Ag7Au5 (Pmm2) by DFT (r2SCAN) => states at Fermi level with spin-orbit coupling 0.26 per eV per atom